DFT-r2SCAN run on orthorhombic MnCu2GeS4 finished: electron effective mass = 0.76 m₀
DFT-r2SCAN run on orthorhombic CoLaSb (Cmcm) finished: La 5d contribution to N(E_F) in states per eV per La atom = 0.90, La 4f contribution to N(E_F) in states per eV per La atom = 0.080, Co 3d contribution to N(E_F) in states per eV per Co atom = 0.79, Sb 5s contribution to N(E_F) in states per eV per Sb atom = 0.006, Sb 5p contribution to N(E_F) in states per eV per Sb atom = 0.12
DFT-r2SCAN run on hexagonal SnCuTi4C2 (P-6m2) finished: plasma energy = 3.53 eV, rms band velocity at the Fermi level = 3.48 ×10⁵ m/s, ρλ = 15.1 ×10⁻¹⁶ Ω m², minimum plasma frequency = 2.48 eV, maximum plasma frequency = 3.95 eV, ρ × λ (best axis) = 12.4 ×10⁻¹⁶ Ω m²
DFT-r2SCAN run on monoclinic SrCaSnP2O8 (P2_1/m) finished: formation energy per atom = -2.7 eV per atom